Compound & Space group & Functional & Heat of formation [eV per atom] \\
\hline
Sr2PtBiN & #123 & r2SCAN+rVV10 & -0.9 \\
HfMnAu6 & C2/m & r²SCAN & -0.3 \\